| Compound | Symmetry | Case | Method | Distance of chlorine from its nominal lattice position (greatest of 2 distinct values) [Å] |
|---|---|---|---|---|
| Mo | Im-3m, #229 | substitutional Cl-Cl pair on Mo sites, supercell of 108 sites, pair 4.46 Å apart on sites 4.46 Å apart, no host atom adjacent to both | DFT (r2SCAN) | 0.53 |